Relaxed structures from a DFT study of Ta on Si's site at the 90° Shockley partial in Si (Fd-3m)

They can include metastable forms and reference structures, such as a clean host or a free molecule. Learned potentials proposed many of the starting structures, and made any amorphous part.

The defect in the dipole's cell (Si575Ta, net moment 1 μB), relaxed in r2SCAN:
576
Lattice="18.8602 -18.9094 0.0129 21.0645 18.9094 -0.0214 0 0 15.3992" pbc="T T T"
Si 19.642 -16.153 0.022
Si 21.831 -15.354 0.02
Si 15.084 -12.984 0.01
Si 21.739 -12.998 0.012
Si 17.302 -12.197 0.014
Si 23.924 -12.172 0.009
Si 10.554 -9.851 0.009
Si 17.266 -9.832 0.008
Si 23.896 -9.832 0.003
Si 19.49 -9.054 0.006
Si 19.515 -6.693 0.004
Si 28.334 -5.966 0.011
Si 8.258 -5.883 0.008
Si 15.073 -5.89 0.001
Si 28.38 -3.629 0.01
Si 34.775 -3.6 0.018
Si 15.169 -3.525 -0.001
Si 3.674 -2.76 0.024
Si 17.443 -2.753 -0.003
Si 17.743 -0.404 0.006
Si 36.662 -0.408 0.007
Si 1.075 0.393 0.043
Si 20.268 2.749 -0.002
Si 34.055 2.731 -0.004
Si 7.344 2.788 0.001
Si 13.75 2.896 0.013
Si 22.52 3.543 -0.007
Si 29.366 3.471 0.033
Si 15.959 3.608 0.003
Si 36.255 3.561 -0.004
Si 16.018 5.944 0.008
Si 22.623 5.902 -0.004
Si 29.367 5.856 -0.004
Si 18.229 6.714 0.001
Si 24.868 6.674 -0.004
Si 31.621 6.663 -0.009
Si 24.895 9.042 -0.001
Si 11.644 9.06 -0.01
Si 18.246 9.061 0.009
Si 13.845 9.834 0.028
Si 27.13 9.827 0.011
Si 20.455 9.851 0
Si 20.416 12.207 0.004
Si 27.102 12.203 0.001
Si 16.002 12.967 0.009
Si 22.626 12.993 -0.001
Si 22.529 15.352 0.001
Si 18.082 16.141 0.008
Si 3.342 -0.401 0.087
Si 7.63 0.425 0.073
Si 13.814 12.169 0.067
Si 30.521 -2.708 0.212
Si 13.353 0.614 0.258
Si 30.798 -0.383 0.891
Si 11.139 0.616 1.252
Si 27.58 -0.712 1.714
Si 33.155 -0.526 1.74
Si 11.719 -3.422 1.804
Si 23.325 0.392 1.83
Si 10.584 2.867 1.758
Si 16.326 -16.144 1.947
Si 18.526 -15.349 1.948
Si 18.422 -12.994 1.939
Si 25.026 -12.964 1.921
Si 13.936 -12.21 1.936
Si 20.628 -12.21 1.936
Si 20.587 -9.858 1.93
Si 13.913 -9.831 1.927
Si 27.187 -9.825 1.904
Si 22.792 -9.072 1.93
Si 29.404 -9.1 1.926
Si 9.435 -9.038 1.94
Si 16.149 -9.044 1.937
Si 29.396 -6.781 1.932
Si 16.174 -6.673 1.937
Si 22.804 -6.732 1.925
Si 9.435 -6.634 1.929
Si 25.014 -5.981 1.917
Si 18.419 -5.901 1.932
Si 11.688 -5.821 1.867
Si 25.057 -3.651 1.905
Si 18.52 -3.538 1.934
Si 27.266 -2.98 1.939
Si 20.77 -2.751 1.919
Si 33.687 -2.82 1.942
Si 14.058 -2.698 1.904
Si 21.052 -0.4 1.904
Si 37.691 0.403 1.935
Si 23.635 2.739 1.905
Si 30.605 2.731 1.923
Si 4.078 2.757 1.936
Si 16.974 2.759 1.932
Si 19.202 3.548 1.927
Si 25.936 3.484 1.888
Si 32.86 3.493 1.91
Si 6.229 3.603 1.905
Si 12.717 3.73 1.918
Si 19.301 5.904 1.926
Si 25.997 5.864 1.907
Si 32.773 5.871 1.91
Si 12.738 6.037 1.929
Si 28.257 6.627 1.94
Si 14.951 6.745 1.933
Si 21.526 6.697 1.922
Si 8.344 6.762 1.86
Si 28.273 9.029 1.936
Si 14.951 9.074 1.947
Si 21.556 9.057 1.926
Si 23.782 9.842 1.924
Si 17.149 9.857 1.932
Si 17.106 12.201 1.936
Si 23.753 12.208 1.926
Si 19.3 12.994 1.929
Si 25.976 13.006 1.927
Si 19.196 15.345 1.928
Si 21.385 16.143 1.924
Si 21.066 18.501 1.937
Si 31.576 -5.986 2.019
Si 4.829 -3.537 1.952
Si 7.053 -2.708 1.957
Si 14.533 -0.371 2.005
Si 4.476 0.41 2.006
Si 16.752 0.404 1.955
Si 31.534 -3.655 2.078
Si 6.79 -0.342 2.108
Ta 29.251 0.757 2.74
Si 11.235 -0.341 3.461
Si 26.6 0.322 3.699
Si 34.222 0.348 3.713
Si 9.472 3.68 3.693
Si 26.09 -9.081 3.838
Si 12.781 -9.028 3.845
Si 26.091 -6.755 3.848
Si 12.793 -6.628 3.823
Si 21.745 -5.911 3.85
Si 21.844 -3.553 3.842
Si 24.077 -2.781 3.831
Si 10.657 -2.647 3.752
Si 24.342 -0.427 3.756
Si 36.542 -0.408 3.806
Si 20.284 2.749 3.847
Si 27.05 2.664 3.815
Si 34.007 2.719 3.84
Si 13.691 2.784 3.824
Si 22.539 3.537 3.832
Si 36.226 3.541 3.847
Si 22.636 5.901 3.839
Si 9.454 6.004 3.762
Si 31.627 6.633 3.846
Si 18.21 6.693 3.849
Si 24.886 6.674 3.833
Si 24.914 9.053 3.842
Si 27.145 12.25 3.846
Si 22.615 12.984 3.848
Si 22.51 15.341 3.847
Si 18.085 16.154 3.847
Si 19.649 -16.148 3.874
Si 21.835 -15.347 3.872
Si 15.075 -13.001 3.86
Si 21.736 -12.997 3.862
Si 17.297 -12.209 3.863
Si 23.928 -12.202 3.857
Si 10.551 -9.87 3.861
Si 23.89 -9.86 3.853
Si 17.267 -9.844 3.858
Si 19.491 -9.061 3.856
Si 19.521 -6.7 3.853
Si 28.309 -6.056 3.861
Si 15.056 -5.867 3.86
Si 8.321 -5.803 3.863
Si 28.333 -3.751 3.87
Si 34.782 -3.582 3.876
Si 15.128 -3.49 3.865
Si 8.307 -3.388 3.854
Si 3.648 -2.769 3.867
Si 17.422 -2.74 3.86
Si 3.328 -0.408 3.875
Si 17.729 -0.391 3.915
Si 1.094 0.402 3.855
Si 13.434 0.427 3.897
Si 20.003 0.397 3.861
Si 7.298 2.89 3.856
Si 29.446 3.367 3.939
Si 15.907 3.558 3.852
Si 29.38 5.787 3.873
Si 15.995 5.911 3.857
Si 11.645 6.772 3.85
Si 18.234 9.045 3.851
Si 11.639 9.091 3.859
Si 13.852 9.83 3.877
Si 20.444 9.84 3.851
Si 27.153 9.856 3.851
Si 13.828 12.156 3.909
Si 20.406 12.197 3.852
Si 16.003 12.98 3.863
Si 30.468 -2.887 4.046
Si 7.702 0.599 4.125
Si 29.98 -0.666 4.675
Si 9.907 0.605 5.123
Si 27.726 -0.604 5.53
Si 10.45 2.849 5.626
Si 11.708 -3.432 5.737
Si 23.356 0.387 5.726
Si 37.686 0.396 5.723
Si 8.359 6.741 5.713
Si 16.309 -16.151 5.797
Si 18.515 -15.356 5.799
Si 18.419 -12.997 5.792
Si 25.025 -12.951 5.795
Si 13.946 -12.204 5.785
Si 20.627 -12.209 5.789
Si 20.591 -9.853 5.784
Si 13.918 -9.828 5.77
Si 27.196 -9.837 5.759
Si 22.799 -9.063 5.777
Si 29.401 -9.074 5.797
Si 9.434 -9.047 5.786
Si 16.153 -9.046 5.78
Si 29.399 -6.754 5.809
Si 16.181 -6.679 5.775
Si 22.818 -6.716 5.776
Si 9.433 -6.645 5.783
Si 18.426 -5.905 5.776
Si 25.03 -5.947 5.771
Si 11.681 -5.829 5.761
Si 4.812 -3.553 5.783
Si 25.094 -3.61 5.768
Si 18.533 -3.546 5.772
Si 27.303 -2.892 5.759
Si 20.784 -2.754 5.769
Si 33.697 -2.789 5.805
Si 7.021 -2.71 5.771
Si 14.018 -2.692 5.813
Si 21.096 -0.407 5.762
Si 33.417 -0.426 5.766
Si 4.311 0.404 5.827
Si 16.594 0.412 5.837
Si 23.639 2.738 5.75
Si 4.081 2.768 5.785
Si 16.961 2.755 5.779
Si 19.198 3.542 5.767
Si 25.929 3.492 5.751
Si 32.877 3.509 5.796
Si 6.238 3.624 5.8
Si 12.663 3.584 5.751
Si 12.707 5.929 5.76
Si 19.299 5.902 5.772
Si 25.996 5.868 5.755
Si 32.79 5.881 5.776
Si 28.252 6.635 5.782
Si 14.917 6.703 5.781
Si 21.529 6.687 5.765
Si 14.933 9.045 5.799
Si 21.555 9.049 5.771
Si 28.269 9.032 5.772
Si 17.14 9.828 5.775
Si 23.782 9.829 5.768
Si 17.108 12.172 5.774
Si 23.747 12.196 5.769
Si 19.296 12.991 5.775
Si 25.968 12.991 5.769
Si 19.199 15.348 5.773
Si 21.39 16.145 5.772
Si 21.092 18.509 5.753
Si 31.603 -6.009 5.86
Si 31.577 -3.689 5.925
Si 6.522 -0.376 5.885
Si 14.27 -0.332 5.941
Si 30.665 2.659 5.916
Si 31.249 0.358 6.302
Si 9.811 -0.374 7.309
Si 26.781 0.333 7.536
Si 10.404 -2.682 7.594
Si 24.463 -0.416 7.624
Si 9.469 3.672 7.586
Si 9.446 5.994 7.639
Si 19.644 -16.151 7.724
Si 21.832 -15.351 7.722
Si 15.077 -12.994 7.716
Si 21.742 -12.993 7.713
Si 17.297 -12.201 7.717
Si 23.927 -12.165 7.71
Si 10.552 -9.862 7.714
Si 17.265 -9.836 7.71
Si 23.902 -9.823 7.705
Si 19.49 -9.052 7.708
Si 12.787 -9.049 7.695
Si 26.109 -9.041 7.682
Si 12.814 -6.664 7.672
Si 19.52 -6.692 7.706
Si 26.131 -6.701 7.696
Si 8.256 -5.884 7.707
Si 15.07 -5.893 7.701
Si 21.748 -5.904 7.702
Si 28.341 -5.927 7.72
Si 28.392 -3.577 7.728
Si 34.801 -3.631 7.704
Si 8.18 -3.511 7.697
Si 15.169 -3.527 7.698
Si 21.855 -3.545 7.699
Si 3.67 -2.76 7.722
Si 17.443 -2.753 7.695
Si 24.091 -2.757 7.69
Si 17.753 -0.404 7.697
Si 36.726 -0.408 7.69
Si 1.071 0.394 7.743
Si 20 0.397 7.669
Si 34.519 0.368 7.654
Si 20.279 2.747 7.689
Si 27.045 2.689 7.666
Si 34.028 2.706 7.727
Si 7.344 2.787 7.7
Si 13.751 2.895 7.711
Si 22.536 3.534 7.68
Si 15.959 3.612 7.701
Si 36.235 3.551 7.713
Si 29.371 5.826 7.713
Si 16.017 5.949 7.707
Si 22.629 5.895 7.689
Si 31.616 6.646 7.697
Si 11.65 6.736 7.682
Si 18.228 6.717 7.698
Si 24.877 6.66 7.686
Si 24.898 9.032 7.692
Si 11.646 9.058 7.693
Si 18.244 9.065 7.704
Si 13.85 9.824 7.732
Si 27.134 9.816 7.701
Si 20.454 9.851 7.697
Si 20.413 12.207 7.701
Si 27.102 12.196 7.695
Si 16.017 12.944 7.701
Si 22.624 12.993 7.697
Si 22.524 15.352 7.699
Si 18.098 16.136 7.704
Si 3.338 -0.401 7.787
Si 7.626 0.424 7.773
Si 29.347 3.432 7.751
Si 13.826 12.155 7.774
Si 30.605 -2.846 7.885
Si 13.352 0.614 7.955
Si 31.169 -0.618 8.457
Si 11.138 0.615 8.95
Si 33.36 -0.606 9.433
Si 11.718 -3.422 9.502
Si 23.317 0.389 9.541
Si 10.584 2.866 9.457
Si 18.53 -15.346 9.649
Si 18.427 -12.989 9.639
Si 25.028 -12.964 9.62
Si 13.901 -12.252 9.638
Si 20.634 -12.2 9.635
Si 13.895 -9.859 9.627
Si 20.6 -9.844 9.63
Si 27.19 -9.824 9.603
Si 16.135 -9.061 9.636
Si 29.406 -9.096 9.624
Si 9.432 -9.038 9.638
Si 22.808 -9.045 9.63
Si 29.4 -6.775 9.632
Si 16.167 -6.684 9.636
Si 22.835 -6.695 9.626
Si 9.434 -6.634 9.627
Si 18.413 -5.906 9.631
Si 25.05 -5.914 9.62
Si 11.686 -5.821 9.565
Si 25.141 -3.562 9.618
Si 4.826 -3.538 9.649
Si 18.517 -3.542 9.631
Si 20.768 -2.752 9.618
Si 14.057 -2.698 9.601
Si 21.047 -0.4 9.597
Si 27.626 -0.437 9.575
Si 16.755 0.405 9.645
Si 37.697 0.402 9.648
Si 23.63 2.737 9.605
Si 4.08 2.757 9.635
Si 16.978 2.759 9.627
Si 32.74 3.388 9.636
Si 19.208 3.548 9.62
Si 25.922 3.488 9.607
Si 6.231 3.603 9.604
Si 12.719 3.728 9.617
Si 32.726 5.803 9.62
Si 19.302 5.905 9.622
Si 25.995 5.865 9.611
Si 12.741 6.034 9.628
Si 28.255 6.632 9.647
Si 14.953 6.745 9.637
Si 21.53 6.693 9.616
Si 8.346 6.763 9.559
Si 28.268 9.03 9.63
Si 21.556 9.055 9.622
Si 23.784 9.836 9.618
Si 17.151 9.853 9.634
Si 17.11 12.196 9.642
Si 23.751 12.204 9.623
Si 19.302 12.991 9.632
Si 25.975 13.004 9.621
Si 19.198 15.342 9.633
Si 21.386 16.142 9.627
Si 21.07 18.501 9.645
Si 16.329 -16.145 9.652
Si 31.59 -6.008 9.736
Si 33.748 -2.902 9.657
Si 27.357 -2.791 9.654
Si 7.051 -2.708 9.655
Si 14.535 -0.371 9.699
Si 4.47 0.409 9.707
Si 30.392 2.647 9.737
Si 14.952 9.074 9.657
Si 31.57 -3.684 9.821
Si 6.785 -0.343 9.808
Si 29.809 0.346 10.067
Si 11.238 -0.341 11.158
Si 10.658 -2.646 11.45
Si 26.504 0.366 11.449
Si 9.473 3.679 11.392
Si 26.091 -9.075 11.534
Si 12.778 -9.027 11.543
Si 19.519 -6.702 11.55
Si 26.093 -6.748 11.543
Si 12.792 -6.627 11.52
Si 21.742 -5.909 11.547
Si 21.843 -3.554 11.539
Si 24.068 -2.765 11.533
Si 24.289 -0.41 11.499
Si 36.546 -0.414 11.525
Si 34.23 0.339 11.456
Si 20.28 2.75 11.546
Si 33.99 2.71 11.538
Si 13.694 2.783 11.523
Si 22.534 3.539 11.534
Si 36.215 3.535 11.542
Si 22.633 5.903 11.539
Si 9.455 6.003 11.46
Si 31.611 6.641 11.549
Si 18.213 6.692 11.549
Si 24.882 6.677 11.537
Si 11.647 6.769 11.548
Si 24.912 9.055 11.542
Si 27.149 9.865 11.545
Si 27.143 12.255 11.542
Si 22.616 12.982 11.548
Si 22.51 15.339 11.549
Si 19.655 -16.148 11.571
Si 21.839 -15.346 11.57
Si 15.069 -13.009 11.558
Si 21.738 -12.995 11.56
Si 17.292 -12.213 11.56
Si 23.93 -12.199 11.554
Si 10.549 -9.865 11.558
Si 23.892 -9.856 11.55
Si 17.264 -9.848 11.555
Si 19.489 -9.062 11.553
Si 28.307 -6.043 11.553
Si 15.053 -5.867 11.558
Si 8.32 -5.801 11.56
Si 28.331 -3.735 11.562
Si 34.799 -3.608 11.614
Si 15.126 -3.49 11.562
Si 8.307 -3.386 11.552
Si 3.648 -2.771 11.568
Si 17.418 -2.74 11.556
Si 3.324 -0.41 11.58
Si 17.721 -0.39 11.609
Si 1.089 0.4 11.567
Si 13.438 0.426 11.594
Si 19.99 0.399 11.553
Si 26.996 2.692 11.565
Si 7.299 2.888 11.555
Si 15.911 3.556 11.55
Si 29.359 5.828 11.603
Si 15.998 5.908 11.557
Si 18.236 9.045 11.555
Si 11.641 9.088 11.555
Si 13.851 9.832 11.59
Si 20.446 9.838 11.551
Si 13.827 12.16 11.638
Si 20.407 12.195 11.555
Si 16.01 12.962 11.58
Si 18.092 16.149 11.56
Si 29.329 3.431 11.678
Si 30.457 -2.854 11.754
Si 7.703 0.598 11.823
Si 29.892 -0.602 12.275
Si 9.909 0.605 12.821
Si 27.663 -0.639 13.195
Si 10.451 2.849 13.325
Si 11.709 -3.43 13.435
Si 23.284 0.4 13.439
Si 37.665 0.393 13.448
Si 12.665 3.583 13.45
Si 8.36 6.74 13.41
Si 16.315 -16.152 13.486
Si 18.519 -15.358 13.491
Si 18.418 -12.999 13.487
Si 25.026 -12.951 13.492
Si 13.946 -12.2 13.481
Si 20.626 -12.212 13.486
Si 20.587 -9.857 13.481
Si 13.918 -9.825 13.466
Si 27.196 -9.837 13.454
Si 22.794 -9.069 13.474
Si 29.403 -9.076 13.489
Si 9.431 -9.039 13.483
Si 16.153 -9.045 13.477
Si 29.398 -6.757 13.495
Si 16.179 -6.678 13.472
Si 22.81 -6.724 13.473
Si 9.433 -6.64 13.481
Si 25.019 -5.958 13.466
Si 18.422 -5.906 13.473
Si 11.681 -5.826 13.459
Si 4.814 -3.554 13.483
Si 25.073 -3.625 13.461
Si 18.525 -3.547 13.468
Si 27.279 -2.92 13.461
Si 20.772 -2.754 13.463
Si 33.671 -2.778 13.513
Si 7.024 -2.71 13.471
Si 14.018 -2.692 13.512
Si 21.052 -0.404 13.47
Si 33.349 -0.42 13.49
Si 4.315 0.403 13.527
Si 16.594 0.411 13.537
Si 23.612 2.747 13.47
Si 4.082 2.768 13.484
Si 16.961 2.753 13.479
Si 19.197 3.542 13.469
Si 25.895 3.511 13.478
Si 32.862 3.52 13.485
Si 6.239 3.624 13.499
Si 12.707 5.928 13.459
Si 19.299 5.901 13.473
Si 25.982 5.884 13.472
Si 32.789 5.891 13.469
Si 14.919 6.699 13.483
Si 21.527 6.689 13.466
Si 28.23 6.68 13.49
Si 14.935 9.04 13.504
Si 21.555 9.05 13.473
Si 28.258 9.061 13.477
Si 17.141 9.826 13.484
Si 23.782 9.832 13.469
Si 17.108 12.171 13.493
Si 23.747 12.197 13.47
Si 19.297 12.991 13.481
Si 25.969 12.991 13.47
Si 19.201 15.349 13.485
Si 21.392 16.144 13.478
Si 21.079 18.507 13.467
Si 31.582 -5.957 13.571
Si 6.525 -0.376 13.585
Si 14.27 -0.331 13.641
Si 30.642 2.681 13.58
Si 31.529 -3.62 13.669
Si 31.156 0.373 13.986
Si 9.814 -0.374 15.008
Si 26.736 0.297 15.191
Si 10.407 -2.681 15.294
Si 24.423 -0.422 15.3
Si 9.469 3.673 15.285
Si 9.445 5.995 15.338
Si 26.104 -9.055 15.378
Si 12.791 -9.041 15.393
Si 12.816 -6.658 15.37
Si 26.118 -6.72 15.388
Si 21.741 -5.911 15.398
Si 21.837 -3.55 15.392
Si 8.183 -3.51 15.398
Si 24.068 -2.769 15.378
Si 19.983 0.4 15.383
Si 34.433 0.376 15.385
Si 27.06 2.664 15.365
Si 11.649 6.738 15.38
